Computed values

4H-SiC (space group P63mc), Al on Si's site next to interstitial F, on the hexagonal site of Si, net spin 0 μB at charge 0 and 1 μB at charge -1, in a metastable form at charge 0 by r²SCAN (remark: a lower electronic state was found; one charge is never the lowest (negative U); one vibration describes it poorly; such values missed their lab check) -> Huang–Rhys S of the final charge state 0 after a vertical transition at the geometry of charge state -1 41, effective phonon energy ħΩ in charge state 0, along the 0/-1 configuration coordinate 34 meV, effective phonon energy ħΩ in charge state -1, along the 0/-1 configuration coordinate 41 meV
low quartz (silica), complex formed by a Hf-on-Si substitution and a F-on-O substitution, net spin moment: 0 μB for charge +1, 1 μB for charge 0, metastable defect configuration for charge +1 by HISS (remark: it has rearranged away from the named sites; one charge is never the lowest (negative U); one vibration describes it poorly; such values missed their lab check) -> Huang–Rhys S of the final charge state +1 after a vertical transition at the geometry of charge state 0 110, effective phonon energy ħΩ in charge state +1, along the +1/0 configuration coordinate 33 meV, Huang–Rhys S of the final charge state 0 after a vertical transition at the geometry of charge state +1 68, effective phonon energy ħΩ in charge state 0, along the +1/0 configuration coordinate 30 meV, free-to-bound emission linewidth at 0 K (hole capture in charge state 0) 0.74 eV
ordered Hf0.5Zr0.5O2 (space group #7), N at an interstitial site, net spin moment: 0 μB for charge +5, 1 μB for charge +4, metastable defect configuration for charge +4 by r²SCAN (remark: a lower electronic state was found; one charge is never the lowest (negative U); an unsure charge correction; one vibration describes it poorly; one charge would lose its carrier to a band; a lower structure may be missing; such values missed their lab check) -> Huang–Rhys S of the final charge state +5 after a vertical transition at the geometry of charge state +4 18, effective phonon energy ħΩ in charge state +5, along the +5/+4 configuration coordinate 49 meV, effective phonon energy ħΩ in charge state +4, along the +5/+4 configuration coordinate 36 meV
c-silicon, complex formed by Bi on a lattice site and Bi on a lattice site, M_tot = 1 μ_B at q = +1, M_tot = 0 μ_B at q = 0 by HISS (remark: one charge is never the lowest (negative U); it has rearranged away from the named sites; the pair isn't bound at some charges; one vibration describes it poorly; such values missed their lab check) -> Huang–Rhys S of the final charge state +1 after a vertical transition at the geometry of charge state 0 58, effective phonon energy ħΩ in charge state +1, along the +1/0 configuration coordinate 7 meV, effective phonon energy ħΩ in charge state 0, along the +1/0 configuration coordinate 9 meV, free-to-bound emission linewidth at 0 K (hole capture in charge state 0) 0.10 eV
anatase (titanium dioxide), Ti vacancy, net spin moment: 0 μB for charge -2, 1 μB for charge -3, metastable defect configuration for charge -2 by HISS (remark: one charge is never the lowest (negative U); a lower electronic state was found; one vibration describes it poorly; from an extrapolated curve; such values missed their lab check) -> Huang–Rhys S of the final charge state -3 after a vertical transition at the geometry of charge state -2 110